First-principles data

Crystal; Symmetry; Case; Theory; Result
V3Ni2; I4/mmm; -1% uniaxial strain along [001]; r²SCAN; volume 11.9 Å3/atom
MoAu3; R-3m; on the lattice of MoPd3; r²SCAN; calculated E_gap 0.00 eV